Simulation summary

According to GGA-PBEsol, CaF2 in Fm-3m (fluorite-type structure, in tension along [100], other stresses relaxed) has a true stress at 1% elongation of 1.44 GPa, a true stress at 2.5% elongation of 3.55 GPa, a true stress at 5% elongation of 6.95 GPa, a true stress at 7.5% elongation of 10.2 GPa and a true stress at 10% elongation of 13.4 GPa.

At the RPBE level, Al in Fm-3m, cubic ([111] tensile test at a constant confining pressure of 4 GPa, other stresses relaxed, stress and strain measured from the hydrostatically compressed state) (remark: past the first instability in r2SCAN) shows a true stress at 32.5% elongation of 14.1 GPa, a true stress at 35% elongation of 14.1 GPa, a true stress at 37.5% elongation of 14.0 GPa, a true stress at 40% elongation of 13.9 GPa and a true stress at 42.5% elongation of 13.7 GPa.

According to r²SCAN, a periodically ordered alloy containing 1 Sc_Al per 4 Al lattice sites in AlN in P6_3mc, hexagonal (wurtzite, charge-neutral Al3ScN4 supercell, space group P3m1, Sc occupying entire (0001) planes, uniaxial tension along [0001], other stress components relaxed) has a true stress at 1% elongation of 2.62 GPa, a true stress at 2.5% elongation of 6.84 GPa, a true stress at 5% elongation of 14.1 GPa, a true stress at 7.5% elongation of 21.3 GPa, a true stress at 10% elongation of 27.7 GPa and a true stress at 12.5% elongation of 32.6 GPa.

At the r²SCAN level, TiN in Fm-3m, cubic ([100] tensile test at a constant confining pressure of 8 GPa, other stresses relaxed, stress and strain measured from the hydrostatically compressed state) shows a true stress at 1% elongation of 6.26 GPa, a true stress at 2.5% elongation of 14.2 GPa, a true stress at 5% elongation of 24.6 GPa and a true stress at 7.5% elongation of 32.2 GPa.

At the r²SCAN level, WSi2 in I4/mmm, tetragonal (C11b, uniaxial strain ⊥ (110), transverse lattice vectors fixed) (remark: past the first instability in r2SCAN) shows a true stress at 12% elongation of 36.4 GPa, a true stress at 15% elongation of 40.0 GPa, a true stress at 18% elongation of 42.1 GPa, a true stress at 21% elongation of 43.0 GPa, a true stress at 24% elongation of 42.9 GPa and a true stress at 27% elongation of 42.1 GPa.

According to RPBE, RuSi in Pm-3m (in tension along [111], other stresses relaxed) has a true stress at 1% elongation of 1.78 GPa, a true stress at 2.5% elongation of 4.42 GPa, a true stress at 5% elongation of 8.34 GPa and a true stress at 7.5% elongation of 11.6 GPa.

At the GGA-PBEsol level, AlNi in Pm-3m, cubic ([111] tensile test under a steady hydrostatic tensile preload of 2 GPa, otherwise free to deform, stress and strain zeroed after preloading) (remark: past the first instability in r2SCAN) shows a true stress at 12.5% elongation of 20.0 GPa, a true stress at 15% elongation of 20.9 GPa, a true stress at 17.5% elongation of 21.5 GPa, a true stress at 20% elongation of 21.9 GPa, a true stress at 22.5% elongation of 22.1 GPa and a true stress at 25% elongation of 22.1 GPa.

At the GGA-PBEsol level, Cu in Fm-3m, cubic (under uniaxial strain perpendicular to (110), in-plane lattice parameters fixed) (remark: past the first instability in r2SCAN) shows a true stress at 15% elongation of 19.7 GPa, a true stress at 18% elongation of 20.9 GPa, a true stress at 21% elongation of 21.8 GPa, a true stress at 24% elongation of 22.4 GPa, a true stress at 27% elongation of 22.8 GPa and a true stress at 30% elongation of 23.1 GPa.